Computed values

trigonal NbWSSe<sub>3</sub> [P3m1], bismuth substituting for selenium (site 2 of 3), 8.33% Bi by optB88-vdW (remark: doubtful) => DOS within ~0.4 eV of E<sub>F</sub> 0.527 states/eV per atom
monoclinic K<sub>2</sub>NaGaAs<sub>2</sub> [C2/c], titanium substituting for gallium, 1 in 4 by DFT (r2SCAN) (remark: doubtful) => total magnetic moment per cell 1 μ_B
monoclinic ordered Ga<sub>0.75</sub>In<sub>0.25</sub>N [Cm], (010) slab, 8.3 Å film by DFT (r2SCAN) => conduction band minimum below the vacuum level 4.42 eV
tetragonal YSc<sub>2</sub>InN<sub>4</sub> [I4/mmm], (100) slab, 4.6 Å film by DFT-PBEsol => average nearest-neighbor distance 2.180 Å, distance between the top and bottom atomic planes of the slab 2.769 Å, shortest interatomic distance d<sub>min</sub> 2.076 Å